Calculated properties

Formula	Case	Functional	Remark	ε(+3/+2) relative to the valence band maximum of bixbyite In2O3 [eV]
near-interface O vacancy with H incorporated in an amorphous Al2O3/bixbyite In2O3(001) stack	7.3 Å from interface 1, on the bixbyite In2O3 side	HSE06	one site in one model; one charge is only metastable; the passivant doesn't stay bonded at the defect; its depth differs with its charge; this method missed its lab check	3.22